SiMe3Cl adsorbed on Ge(100)-(2×1), with one H on each dimer atom, coverage 0.78 per nm², intact by RPBE-D3//r²SCAN+rVV10 (remark: not checked against measurements) -> E_ad (negative values indicate attraction to the surface) -0.32 eV
W(110) surface, no adsorbates or surface termination groups, reaction OMe* + H* → MeOH (ligand's removal by adsorbed hydrogen; following MeOH → OMe* + H*), A = 1.13 nm² per surface cell by r²SCAN+rVV10 -> zero-point correction to the activation barrier -0.06 eV, ZPE(separated products) − ZPE(initial state) 0.07 eV
the aqueous cleavage of the Sc-O bond of Sc(OH)F(H2O)-OSc(OH)2(H2O) (a cluster model of Sc2O3) by HCl, 3 further explicit waters, etchant at 1 mol/L, its parts already together, a path on which the metal first binds the new group by ωB97M-V/C-PCM//B3LYP-D4 (remark: this method missed its lab check; the metal has fewer neighbors than in many solids, so may react far more easily than its film; the metal may hold too few waters; ωB97M-V's barriers on metals are below measured ones; forms with a further bridge, which can be much lower, were left out) -> Gibbs energy of activation at 25 °C taken as the largest increase from the reactants or any preceding minimum 67.5 kJ/mol, log10 of the Eyring rate constant per bond (s⁻¹) at 25 °C and 1 M preassociated etchant 1.0
amorphous Si₂N₂O surface terminated with 1.7 NH₂, 3.4 OH and 3.4 NH groups per nm², reaction N-H* + MoCl5 → N-MoCl4* + HCl at a full inhibitor layer of (dimethylamino)trimethylsilane (bound by SiMe3(NMe2) + H* → SiC3H9* + C2H7N; 2.5 per nm²), A = 1.18 nm² per cell by r²SCAN+rVV10 (remark: one patch of a glass that a learned potential made; the slab has a lower form) -> reacting Mo-N distance at the transition state 2.13 Å, TS N···H distance, shorter reacting contact 1.27 Å, longer of the two N-H distances involved in the reaction at the transition state 1.37 Å, reacting Mo-Cl distance at the transition state 2.32 Å, reacting H-Cl distance at the transition state 2.69 Å
tantalum carbide (TaC) (Fm-3m), random substitution of tantalum by ruthenium, 24% of Ta sites, equivalent to 12.0 per 100 total lattice sites by r²SCAN on PBEsol geometries -> approx. Ta share of PDOS(E_F) 55 %, approx. C share of PDOS(E_F) 15 %, approx. Ru share of PDOS(E_F) 30 %
amorphous phase of InGaZnO₄ (3 K/ps quench), O atom (bonded to 2 In and 2 Zn; 2.86 Å from the defect) at an O vacancy holding one H (charge -1; as H on metal; the missing O was bonded to 2 In, 1 Ga and 1 Zn; nearest metals In at 1.3 Å, In at 2.1 Å, Ga at 2.3 Å, Zn at 2.7 Å and Ga at 3.4 Å) by LAK on r²SCAN geometries (remark: such values missed their lab check; a learned potential made the glass; metals trap two of the electrons, and in HSE06 such forms are almost never as stable as charge +1) -> ¹⁷O quadrupole coupling C_Q (eQV_zz/h) 2.86 MHz
low (α) cristobalite SiO₂(101) with 4.9 nm⁻² single silanols, after F substitution of 0.6 nm⁻² OH, surface area of 1.63 nm² per cell by r²SCAN+rVV10 (remark: from a provisional projection) -> initial-state average ICOHP of the back bonds to O left unbroken, for surface Si that gains 1 added F neighbors -9.00 eV, mean ICOHP of remaining silicon–oxygen back bonds after the modification at surface Si attached to 1 added F -9.18 eV
gaseous 1,3-dimethylimidazol-2-ylidene (IMe), C atom (bonded to 2 N), molecule in vacuo by r²SCAN+rVV10 -> bond distance R(C–N) 1.36 Å
amorphous oxide of In and Ga in the atomic ratio 1:2, O atom (bonded to 1 In and 3 Ga; to 1 In and 2 Ga without the defect; 3.09 Å from the defect) at an O vacancy (charge 0; the missing O was bonded to 2 In and 2 Ga; nearest metals Ga at 1.8 Å, In at 1.8 Å, Ga at 2.2 Å, In at 2.8 Å and Ga at 3.5 Å) by LAK on r²SCAN geometries (remark: such values missed their lab check; a learned potential made the glass; includes a lasting rearrangement of the glass; the sign means little, as η is near 1) -> ¹⁷O quadrupole coupling C_Q (eQV_zz/h) 2.58 MHz
amorphous Ga-Zn oxide (Ga:Zn = 1:5), Zn atom (bonded to 3 O; to 4 O without the defect; 1.71 Å from the defect) at an O vacancy (charge 0; the missing O was bonded to 4 Zn; nearest metals Zn at 1.5 Å, Zn at 1.7 Å, Zn at 2.0 Å, Zn at 2.1 Å and Zn at 2.8 Å) by LAK on r²SCAN geometries (remark: such values missed their lab check; a learned potential made the glass) -> ⁶⁷Zn quadrupolar coupling constant C_Q -23.8 MHz
transition state 1 in the aqueous-phase Al–O scission of the Al₂O₃ model cluster AlF₂(H₂O)-OAl(OH)₂(H₂O) by H₃PO₄, 3 further explicit waters, etchant at 1 mol/L, a path on which the metal first binds the new group; at this point: Al-O forms by B3LYP-D4/C-PCM -> interatomic distance r(Al-O) for the bond to the departing group 1.804 Å, imaginary frequency magnitude 134 1/cm, bond-forming Al–O distance 2.576 Å, bond angle between the attacking and departing groups 69 °
Ru_4/CH₃–Si(111) (one CH₃ on each top-layer Si atom), lowest total energy among the structures sampled, no cluster-surface reaction by DFT-PBEsol (remark: the same calculation in r2SCAN+rVV10 missed its lab check; a much lower form may have been missed; rests on an intact structure that is metastable against reacting with the surface) -> fragmentation energy, N → 2 + 2 atoms, both fragments adsorbed 5.83 eV
O-deficient, Ga-doped monoclinic ZrO₂ (P21/c), 6.25% of cation sites holding Ga and 1.56% of O sites empty for charge neutrality, on a (001) polar-phase template at +3% epitaxial strain, in its own energetically favored orientation, one Zr₃₀Ga₂O₆₃ quasirandom configuration by r²SCAN+rVV10 -> mean Ga charge state from Bader partitioning, positive for electron loss 1.99 e, mean Zr charge state from Bader partitioning, positive for electron loss 2.68 e, mean O charge state from Bader partitioning, positive for electron loss -1.34 e
borazine adsorbed on bare Cu(111), coverage 1.14 per nm², intact by r²SCAN+rVV10 -> Bader charge on the adsorbate (net, positive for electron loss) -0.12 e, Φ(with adsorbate) − Φ(without adsorbate) -1.15 eV
a free-standing (110) film of 4 cation layers cut from non-polar orthorhombic (Pbcn) ZrO2, indexed on a 5.0 × 5.6 × 5.2 Å cell, with 2 H2O taken up on each face per 39 Å² cell by r²SCAN+rVV10 (remark: not checked against measurements; the Pbcn crystal isn't quite a minimum; it may have no barrier to the lower form; only metastable) -> mean cation–OH bond distance for 2-fold coordinated OH at the surface 2.18 Å, ⟨q_Bader⟩ of μ_2-OH at the surface -0.70 e, mean cation–OH bond distance for 3-fold coordinated OH at the surface 2.32 Å, ⟨q_Bader⟩ of μ_3-OH at the surface -0.71 e
interstitial H near the interface of SiO2 on the polar faces of 4H-SiC, 2.0 Å into the amorphous SiO2 from interface 2, the C face, (000-1), of 4H-SiC against SiO2, bonded to 1 O at charge +1, bonded to 1 C at charge -1 by hybrid DFT (HSE06) (remark: one site in one model; the H stays a proton, with its electrons on the stack's own atoms; its depth differs with its charge; this method missed its lab check) -> effective correlation energy U (negative for negative-U behavior), charge state 0 -0.13 eV
the reaction CH4* → CH3* + H* on Al/Ni-terminated NiAl(110) precovered with 12.8 Al per nm², 0.94 nm² cell by harmonic transition-state theory on optB88-vdW//rev-vdW-DF2 (remark: the same calculation in rev-vdW-DF2 missed its lab check on clean surfaces' barriers; the surface itself rearranges) -> log10 of the reverse rate constant in s⁻¹ at 300 °C, per site at unit coverages 0.1
AlMe3 adsorbed on β-Si3N4(0001) with 6.0 Si-H and 6.0 NH per nm², 0.67 intact molecules per nm² by ωB97M-V//r²SCAN+rVV10 (remark: not checked against measurements) -> adsorption energy referenced to half a gas-phase Al2Me6 dimer -0.58 eV
fluorine-on-oxygen substitutional defect in amorphous indium-gallium-zinc oxide (In:Ga:Zn molar ratio of 3:1:1), at an O site with original In–O bond lengths of 2.03, 2.06 and 2.09 Å by DD-PBE0 (remark: a learned potential made the glass; not checked against measurements; one site in one model; includes a lasting rearrangement of the glass) -> E_c − ε(1+/1-) -0.94 eV
Al2O3 on 4H-SiC(0001), model's 2 Si atoms bonded to three C and one H in the 4H-SiC in a stack by PBEsol on HSE06 geometries (remark: atoms' shifts narrowly missed their lab check; one small model of the interface; the frozen core made Si's shifts 12% too large in test molecules) -> mean initial-state Si 2p binding-energy shift (relative to the mean line inside the 4H-SiC) -0.34 eV, lowest initial-state Si 2p binding-energy shift (relative to the mean line inside the 4H-SiC) -0.35 eV, highest initial-state Si 2p binding-energy shift (relative to the mean line inside the 4H-SiC) -0.34 eV
zinc-blende GeSi, silver-for-germanium substitution (Ag_{Ge}) by hybrid DFT (HSE06) -> ZPL (e⁻ capture at q = 0) 0.57 eV
amorphous 1:4:1 indium-gallium-zinc oxide, Ga atom (bonded to 4 O; 2.96 Å from the defect) at an O vacancy (charge 0; the missing O was bonded to 1 In and 2 Ga; nearest metals Ga at 1.6 Å, Ga at 1.7 Å, In at 2.0 Å, Ga at 3.0 Å and Ga at 3.3 Å) by HSE06 on r²SCAN geometries (remark: such values missed their lab check; a learned potential made the glass) -> gallium-71 quadrupolar coupling C_Q 13.4 MHz
intermetallic ScAl (Pm-3m), migration of a lattice Sc atom into a neighboring V_Sc site, jump vector (1, 0, 0) in fractional coordinates, jump length 3.37 Å by DFT (r2SCAN) (remark: not checked against measurements; may depend on the cell's size; the crystal distorts easily, so it may depend on the cell) -> saddle-point energy relative to the initial state 1.54 eV
N2H4 adsorbed on Mo(110) by rev-vdW-DF2 (remark: this method missed its lab check) -> adsorption energy, with more negative values meaning stronger binding -1.73 eV, formation energy with NH₃(g) and H₂(g) as reference states 0.16 eV
gas-phase DEA channel Mo(NH₂)₃ + e⁻ → Mo(NH₂)₂⁻ + NH₂ by B2GP-PLYP-D3(BJ)//ωB97X-D3(BJ) (remark: not checked against measurements; spin-contaminated) -> thermodynamic threshold energy at 0 K 3.20 eV
gas-phase reaction Sn(nPr)4 → SnH(nPr)3 + propene by ωB97M-V//PBE0-D3(BJ) (remark: not checked against measurements) -> heat of reaction at 298 K (ΔH, negative if exothermic) 103.5 kJ/mol, Gibbs energy change on reaction at 298 K and 1 bar 44 kJ/mol, Gibbs energy change on reaction at 500 K and 1 bar 2 kJ/mol, Gibbs energy change on reaction at 700 K and 1 bar -40 kJ/mol
clean GaN(10-10), reaction C3H8(g) → CH(CH3)2* + H* (dissociative adsorption; CH(CH3)2 goes to the Ga atom and H to the N atom) at two bonded surface atoms (bare Ga and bare N), 1.32 nm² cell by transition-state theory on RPBE//r²SCAN+rVV10 (remark: r2SCAN+rVV10 missed its lab check on barriers) -> log10(rate/s⁻¹) per free site from the gas at 1 Torr, 700 °C -5.6, log10(rate/s⁻¹) per free site from the gas at 1 Torr, 900 °C -4.2, log10(rate/s⁻¹) per free site from the gas at 1 Torr, 1100 °C -3.2
gaseous chlorine trifluoride (ClF3), F atom (bonded to Cl; F-Cl 1.71 Å; one of 2 alike), isolated molecule by PBEsol ΔSCF on r²SCAN+rVV10 geometries -> F 1s ionization potential (IP, relative to vacuum, aligned to one experimental line) 692.44 eV, F 1s XPS chemical shift referenced to the F atom bonded to H in the free HF molecule -1.87 eV
AlN(0001), with NH2 on three in four of the top Al atoms and NH3 on the rest, (1,3-cyclohexadiene)(p-cymene)ruthenium adsorbed, 1.00 nm² cell by r²SCAN+rVV10 (remark: not checked against measurements; crowded by its periodic images; the polar slab has an unscreened field) -> adsorption energy for molecular (undissociated) adsorption, negative if favourable -0.88 eV
WOCl3 (P42/mnm) by optB88-vdW//rev-vdW-DF2 (remark: not checked against measurements; has imaginary modes) -> ΔfH at 298 K (harmonic) from W(s), O₂(g) at 1 bar and Cl₂(g) at 1 bar -1.479 eV per atom
ZnSe (F-43m), perfect screw dislocation, Burgers vector 1/2⟨110⟩, line along ⟨110⟩, lowest core structure found, dipole array with cores 20 Å apart by dielectric-dependent r²SCAN hybrid on r²SCAN geometries (remark: not checked against measurements) -> dislocation line energy (core + elastic) 0.569 eV/Å
LaF3(0001), reaction La* + F* + Hacac(g) → La(acac)* + HF(g) at a top La atom (originally bonded to 9 F), 1.33 nm² cell by RPBE//r²SCAN+rVV10 (remark: not checked against measurements) -> reaction energy ΔE for taking up the ligand 0.73 eV